Within PBE, the (112̄0) AlBN₂ surface (R3m) (4.3 Å thick film) is found to have an electron affinity of 3.74 eV.
Within TPSS, Ba2FeNbO6 (Pmm2) (remark: not the ground state) is found to have a density of states within about 0.4 eV of the Fermi level of 0.205 states/eV per atom, a spin polarisation near the Fermi level of -38.64 % and a largest spin moment on one atom of 3.528 μB.
HfZrN₂Cl₂ (C2/m) was studied in PET-OMat-S+D3(BJ) (machine-learned potential) (remark: without LO-TO splitting), where its top optical phonon equals 722 cm⁻¹.
Within PBE, the (11-20) surface of LaCuOS (P-6m2) (8.0 Å film) is found to have an ionization potential of 3.40 eV.
Ge₂BiSbTe₅ (Cm) was studied in r2SCAN+rVV10, where its calculated gap between filled and empty levels equals 0.127 eV.
Within PBEsol, the (1 0 0) SrAl₄ surface (I4/mmm) (11.0 Å thick film) is found to have a calculated band gap of 0.00 eV.
spinel MnGa₂O₄ was studied in PBE, where its largest spin moment on one atom equals 4.373 μB. In the lab, it shows an ordered moment of 3.6 μB (spinel, for Mn, Mn2+ on tetrahedral A sites, neutron diffraction).
Within PBEsol, a (0001) film of TaGe₂ (thickness ≈ 11 Å, As substituted for the outermost Ge) is found to have a density of states within about 0.2 eV of the Fermi level of 0.318 states/eV per atom.
TaNb₃V₂N₆ (P3m1) was studied in WC (remark: doubtful: it includes the strain energy of another functional's geometry), where its energy of formation equals -1.54 eV per atom.
the (0 1 0) BaPSe₃ surface (P2₁/c) (16.3 Å thick film) was studied in PBE, where its work function equals 4.31 eV.
The point defect B_Si (site 2 of 5) in Ge₇Si₅ (P3m1) (1-in-15 replacement) was studied in RPBE (remark: doubtful: it includes the strain energy of another functional's geometry), where its substitution energy equals 0.89 eV.
The point defect Sb_Se in Hf₃S₄Se₂ (P3̄m1) (1-in-8 replacement) was studied in LDA (remark: doubtful: it includes the strain energy of another functional's geometry), where its substitution energy equals 2.40 eV.